First-principles data

Zr2Ti4GeAs2 (Amm2)
functional: PBEsol
volume per atom: 17.2 Å^3/atom

Ti6TlInN2 (P4/mmm)
functional: PBEsol
volume per atom: 14.3 Å^3/atom